DFT results

Calculations on the (110) surface of MgSc2Fe (P4/mmm) (4.4 Å film) with DFT-PBEsol yield a specific surface energy of 1.34 J/m^2.
With r2SCAN+rVV10, we obtain for the (11-20) surface of Ru3Ir2Ni (P3m1) (5.4 Å film) a D(E) averaged from about 0.2 eV below to about 0.2 eV above E$_F$ of 1.553 states/eV per atom.